First-principles data

Task: estimate the r2SCAN+rVV10 result for H$_2$O$_2$ adsorbed on the clean Cu(111) surface (coverage 1.14 per nm², intact) (remark: at best metastable, as a reacted form is lower in r2SCAN+rVV10).
Answer: shortest bond from adsorbate O to surface Cu 2.17 Å, largest change in O-H bond length on adsorption 0.017 Å and largest change in O-O bond length on adsorption 0.009 Å

Task: estimate the transition-state theory on PBEsol result for a lone Cu adatom at a square-microfaceted A step on Rh(111) (remark: the same calculation in r2SCAN+rVV10 missed its lab check on barriers).
Answer: rate per path of hopping on the terrace (25 °C) 2e+10 s⁻¹ and rate per path of hopping on the terrace (100 °C) 5e+10 s⁻¹

Task: estimate the r2SCAN+rVV10 result for (0001)-oriented WZ Al$_{0.67}$Sc$_{0.33}$N between two shorted SrNbO$_3$(001) electrodes terminated by SrO planes (8 cation planes thick, ordered alloy with zigzag chains of the rarer cation, cubic perovskite SrNbO3 strained to fit the film, abrupt single-domain model, planes counted from the interface that the polarization points away from) (remark: not checked against measurements; an electrode reconstructed).
Answer: density of states at the Fermi level in cation plane 1 0.00013 per eV per cation, density of states at the Fermi level in cation plane 2 7.5e-05 per eV per cation, density of states at the Fermi level in cation plane 3 0.00038 per eV per cation, density of states at the Fermi level in cation plane 4 0.0028 per eV per cation, density of states at the Fermi level in cation plane 5 0.017 per eV per cation and density of states at the Fermi level in cation plane 6 0.063 per eV per cation

Q: What does LAK ΔSCF on r2SCAN geometries give for a Zn atom (with a share of the trapped electrons; neighbours O at 1.98, 1.98 and 1.99 Å; nearest metal In at 2.61 Å; 4.49 Å from the defect) at an O vacancy holding one H (charge -1; as H on metal; the missing O was bonded to 1 In, 1 Ga and 1 Zn; nearest metals Ga at 1.6 Å, In at 2.2 Å, Zn at 2.9 Å, In at 3.3 Å and In at 3.5 Å) in amorphous oxide with a metal composition of In:Ga:Zn = 5:1:6 (remark: not checked against measurements; a learned potential made the glass; it may ionize in a larger cell; metals trap two of the electrons, and in HSE06 such forms are almost never as stable as charge +1; without the cell's charged background, about 0.2 eV higher per unit of positive charge)?
A: The core-level Zn 2p binding-energy shift (relative to its element's mean in the defect-free film) is -0.61 eV.

Q: What does HSE06 on r2SCAN geometries give for an In atom (bonded to 6 O; 3.37 Å from the defect) at an O vacancy (charge +2; the missing O was bonded to 1 In and 2 Ga; nearest metals Ga at 2.0 Å, In at 2.1 Å, Ga at 2.3 Å, Zn at 2.7 Å and In at 3.4 Å) in amorphous oxide with a metal composition of In:Ga:Zn = 3:1:1 (remark: such values missed their lab check, which had only other elements; a learned potential made the glass; the sign means little, as η is near 1)?
A: The quadrupole coupling C_Q of ¹¹⁵In is -150 MHz.

Task: estimate the rev-vdW-DF2 result for the elementary step CH$_3$CH(CH$_3$)NC(CH$_3$)(O)NCH(CH$_3$)CH$_3$* + O* → CH$_3$CH(CH$_3$)NC(CH$_3$)(O)NC(CH$_3$)CH$_3$* + OH* on Co(0001) (remark: this method missed its lab check).
Answer: activation barrier from the separately adsorbed reactants 1.35 eV

Q: What does dielectric-dependent range-separated hybrid r2SCAN give for Al on Ga's site in free-standing monolayer GaS (remark: the defect holds the carrier little better than the perfect sheet does; a charge is only barely stable; such values missed their lab check)?
A: The transition level above valence band (+2/+1) is -0.13 eV, the transition level below conduction band (+2/+1) is 4.42 eV, the transition level relative to the vacuum level (+2/+1) is -7.47 eV, the transition level above valence band (+1/0) is 0.36 eV, the transition level below conduction band (+1/0) is 3.93 eV and the transition level relative to the vacuum level (+1/0) is -6.97 eV.

Task: estimate the DD-r2SCAN result for Ir in an interstitial position in beta-silicon nitride (P6$_3$/m, hexagonal) (net spin 1 μB at charge 0 and 0 μB at charge -1).
Answer: mass-weighted displacement ΔQ between the charge states (0/-1) 5.85 amu^½ Å and largest displacement of an atom between the charge states (0/-1) 0.37 Å